We ran rev-vdW-DF2 on 2H-MoSe<sub>2</sub> and found that its D<sub>calc</sub> is 6.76 g/cc and its decomposition energy ΔE<sub>d</sub> (compound minus competing phases) is 6 meV per atom. As measured, MoSe2 (P63/mmc) has a density of 6.9 g/cm³ (hexagonal, 298 K).
We ran r2SCANh on DyS<sub>3</sub>Sc (Pnma) and found that its D<sub>calc</sub> is 4.76 g/cc and its decomposition energy ΔE<sub>d</sub> (compound minus competing phases) is 3 meV per atom.
When B<sub>10</sub>Ta<sub>4</sub>Ti (C2/m) is calculated with DFT (r2SCAN), the D<sub>calc</sub> is 10.32 g/cc, the decomposition energy ΔE<sub>d</sub> (compound minus competing phases) is 22 meV per atom, the cohesive energy (E<sub>coh</sub>) is 7.36 eV atom⁻¹ and the DOS(E<sub>F</sub>) is 0.19 per eV per atom.
When Ag<sub>2</sub>BeO<sub>4</sub>Si (C222<sub>1</sub>) is calculated with DFT (r2SCAN), the D<sub>calc</sub> is 5.81 g/cc, the decomposition energy ΔE<sub>d</sub> (compound minus competing phases) is 24 meV per atom and the cohesive energy (E<sub>coh</sub>) is 5.12 eV atom⁻¹.